DFT results

an In vacancy near the interface of Al2O3 on cation-terminated In0.5Ga0.5As(001), 3.3 Å into the In0.5Ga0.5As from interface 2, the lower cation-terminated (001) face of In0.5Ga0.5As against Al2O3, at a site bonded to 4 As by hybrid DFT (HSE06) (remark: one site in one model; one charge is only metastable; the defect moves or rebonds away from this site; this method missed its lab check; includes rebonding) → defect transition level above the valence band of In0.5Ga0.5As for charge +2 → +1, without lattice relaxation after the transition 0.06 eV, E(q = +1, geometry of q = +2) − E(q = +1, relaxed geometry) 0.47 eV, mass-weighted atomic displacement on charge capture or emission, ΔQ (+2/+1) 35.5 amu^½ Å